{"formula": "free-standing (100) slab of monoclinic (P21/c) Hf0.5Zr0.5O2 with 6 cation layers", "case": "alternating Hf and Zr planes, 2 HF adsorbed per 27 Å² cell on each surface", "xc": "LDA on r2SCAN+rVV10 geometries", "remark": "not checked against measurements; sensitive to the arrangement of H", "absolute electrostatic potential energy difference between the vacuum regions on either side of the slab [eV]": 0.00}
{"formula": "isolated slab with 8 metal-atom layers built from bulk P42/nmc ZrO2 in the (112) orientation", "case": "orientation given for a 3.6 × 3.6 × 5.2 Å bulk cell, each surface carrying 3 adsorbed HCl per 37 Å²", "xc": "PBEsol on r2SCAN+rVV10 geometries", "remark": "not checked against measurements; it may have no barrier to the lower form; sensitive to the arrangement of H; only metastable", "absolute electrostatic potential energy difference between the vacuum regions on either side of the slab [eV]": 0.00}
{"formula": "free-standing (-101) slab of monoclinic (P21/c) HfO2 with 8 cation layers", "case": "35 Å² surface cell, 3 H2O added to each of the top and bottom faces", "xc": "LDA on r2SCAN+rVV10 geometries", "remark": "not checked against measurements; sensitive to the arrangement of H", "absolute electrostatic potential energy difference between the vacuum regions on either side of the slab [eV]": 0.06}